AgAl3Au2Ti3 (#63) | r2SCAN meta-GGA | density ρ: 8.15 g/cm3 | E_coh: 4.26 eV per atom | DOS(EF): 0.577 per eV per atom